Calculated properties

With PET-MAD-S 1.6 (machine-learned potential), we obtain for B4Sb3As (P-43m, #215) a mixing enthalpy with respect to F-43m BAs and F-43m BSb of 36.16 meV/atom.